Calculated properties

Within r²SCAN+rVV10, (Ca, Zr)-codoped w-GaN with Ca on 16.7% and Zr on 16.7% of cation sites ((0001) thin film under 0% biaxial strain, one quasirandom Ga$_{32}$Ca$_{8}$Zr$_{8}$N$_{48}$ supercell) (remark: not checked against measurements) is found to have a cell length a of 3.356 Å and a unit-cell dimension along the c axis of 5.291 Å.

Within HISS, interstitial O near the interface of orthorhombic Hf0.5Zr0.5O2(100) on amorphous SiO2 (1.2 Å into the amorphous SiO2 from interface 1, bonded to 1 O + 1 Si at charge +2, bonded to 1 Hf + 1 Si at charge -2) (remark: one site in one model; includes a wider rearrangement of the stack; the defect moves or rebonds away from this site; its depth differs with its charge; the same calculation in HSE06 missed its lab check) is found to have a (+2/+1) charge transition level above the VBM of orthorhombic Hf$_{0.5}$Zr$_{0.5}$O$_{2}$ of 1.18 eV and a (+1/0) charge transition level above the VBM of orthorhombic Hf$_{0.5}$Zr$_{0.5}$O$_{2}$ of 2.32 eV.

Within DD-PBE0 on HSE06 geometries, a Mn atom occupying a Hf lattice site (Mn$_{\mathrm{Hf}}$) in hafnium zirconate (HfZrO$_{4}$) (space group Pc) (polar orthorhombic phase, Hf and Zr in alternate (001) planes, charge -1, spin 2, about C1 symmetry, nucleus: O with 1 Hf at 2.04 Å and 2 Zr at 2.04 to 2.14 Å, 2.71 Å from the atom with the most spin) is found to have an isotropic hyperfine interaction with the oxygen-17 nucleus of -2.83 MHz, an anisotropic ¹⁷O hyperfine coupling constant b (A∥ = a + 2b) of -0.93 MHz, a nuclear quadrupole coupling constant of ¹⁷O of 0.87 MHz and a net spin within the atom's Voronoi cell of 0.015 electrons.

Within CCSD(T)//ωB97X-D3(BJ), the gas-phase dissociative ionization e⁻ + GeMe2(tBu) → GeMe2 + tBu⁺ + 2 e⁻ (remark: not checked against measurements; a structure keeps a stray imaginary mode) is found to have an E$_{th}$ (thermochemical, 0 K) of 8.61 eV.